Simulation summary

- Fe-W compound Fe5W3 (R32): GGA-PBEsol elastic modulus C13 183.9 GPa, elastic modulus C33 365.7 GPa, elastic modulus C44 128.4 GPa, maximum local spin moment 1.397 μB, Hill-averaged Poisson ratio 0.300, aggregate compressional wave velocity V_P 5.310 km s⁻¹
- ordered In0.5Al0.5As0.5Sb0.5 (Pmm2), +2.4% [010] uniaxial strain: MACE-MPA-0 (machine-learned potential) cell volume per atom 29.4 A^3/atom
- strontium tantalum niobium oxide Sr2TaNbO7 (Cm): SevenNet-l3i5 (machine-learned potential) cell volume per atom 18.4 A^3/atom
- yttrium palladium phosphide YPdP (P63/mmc): r²SCAN ΔH_f -1.40 eV/atom
- Zr-Pt-Ag compound Zr6PtAg (Pm-3): GGA-PBEsol (remark: without LO-TO splitting) top zone-centre optical mode 234 cm⁻¹
- La-Ni-Cu-Zn compound LaNiCuZn (R3m): r²SCAN calculated density 7.271 g/cm³, average distance from each atom to its closest neighbor 2.562 Å, lattice parameter a 4.228 Å, cell parameter along the c axis 14.45 Å, average La-site bond length (14 nearest neighbors) 3.222 Å
- scandium sulfide Sc2S3 (R-3): r²SCAN cell volume per atom 21.7 A^3/atom
- tantalum cobalt sulfide TaCo3S4 (P-43m): MACE-MPA-0 (machine-learned potential) (remark: not the ground state) bulk modulus 64 GPa
- ordered Pb2CdS1.5Se1.5 (C2/m), +2.25% [010] uniaxial strain: GGA-PBEsol cell volume per atom 25.2 A^3/atom
- GaAlNAs (P3m1): r2SCAN-L near-Fermi-level density of states (DOS, window half-width ≈ 0.2 eV) 0.070 states/eV per atom
- ordered AlAs0.25Sb0.75 (P3m1): PET-OMAD-S (machine-learned potential) ΔH_f -0.17 eV/atom
- Ti-Cr compound TiCr5 (C2/m), (010) in-plane biaxial strain of -1.6%: MACE-MPA-0 (machine-learned potential) lowest ω_opt(Γ) (< 0 if imaginary) 177.2 cm⁻¹